Calculated properties

Compound; Symmetry; Case; Theory; Remark; Result
CuCo4Ti; F-43m; -; revTPSS; doubtful; "density of states within about 0.2 eV of the Fermi energy 1.165 states/eV per atom; electron spin polarization in an energy window around E_F -66.36 %; largest atomic spin magnetic moment 1.381 μB"
ReB3 (rhenium triboride); R-3m; -; hybrid DFT (HSE06); -; density of states within about 0.2 eV of the Fermi energy 0.222 states/eV per atom
Ge2Te3; P-31m; [0001] axis strained uniaxially by +1.5%; DFT (LDA); -; density of states within about 0.2 eV of the Fermi energy 0.429 states/eV per atom
Rh5Ir3; P4/mmm; -; WC; -; density of states within about 0.2 eV of the Fermi energy 1.119 states/eV per atom
W5Zr4Ta; P4/mmm; lattice parameters set to TaNb4W5 values; optPBE-vdW; -; density of states within about 0.2 eV of the Fermi energy 1.325 states/eV per atom
ZnRh4Zr2Y; R-3m; -; rSCAN; -; density of states within about 0.2 eV of the Fermi energy 0.660 states/eV per atom
Sn3Ge5; R3m; -; mBEEF; -; density of states within about 0.2 eV of the Fermi energy 0.094 states/eV per atom
CuCoRu2W4; Amm2; [001] axis strained uniaxially by +2%; DFT (r2SCAN); -; "density of states within about 0.2 eV of the Fermi energy 0.655 states/eV per atom; uniaxial stress (tension positive) 5.815 GPa"
AlAu4Ag4; Cm; +2% biaxial strain parallel to (001); mTASK; -; density of states within about 0.2 eV of the Fermi energy 0.256 states/eV per atom
Ga2MnMo3C2; P3m1; -; DFT (PBEsol); -; "density of states within about 0.2 eV of the Fermi energy 0.493 states/eV per atom; electron spin polarization in an energy window around E_F -34.80 %; largest atomic spin magnetic moment 1.703 μB"
TiSnVS6; Cm; -; rev-vdW-DF2; doubtful; density of states within about 0.2 eV of the Fermi energy 0.431 states/eV per atom
Al3Ru; P63/mmc; -; SCAN; -; density of states within about 0.2 eV of the Fermi energy 0.256 states/eV per atom
RhCo4; I4/m; 4 GPa; DFT (r2SCAN); -; "density of states within about 0.2 eV of the Fermi energy 0.805 states/eV per atom; electron spin polarization in an energy window around E_F -65.46 %; largest atomic spin magnetic moment 1.962 μB"
W5Ta4; I4/mmm; -; DFT (r2SCAN); -; "density of states within about 0.2 eV of the Fermi energy 0.597 states/eV per atom; shear modulus (VRH average) 87.43 GPa; polycrystalline Young's modulus (Hill) 236.1 GPa; stiffness matrix element C11 403.2 GPa; stiffness matrix element C12 201.4 GPa; stiffness matrix element C13 181.8 GPa"
IrTi2Si2; P4/mbm; -; DFT (PBEsol); -; "density of states within about 0.2 eV of the Fermi energy 0.519 states/eV per atom; shear modulus (VRH average) 125.0 GPa; polycrystalline Young's modulus (Hill) 308.9 GPa; stiffness matrix element C11 393.1 GPa; stiffness matrix element C12 152.5 GPa; stiffness matrix element C13 108.9 GPa"
Pd5PbAs; P4/mmm; -2.4% biaxial strain in the (001) plane; hybrid DFT (HSE06); doubtful; density of states within about 0.2 eV of the Fermi energy 0.216 states/eV per atom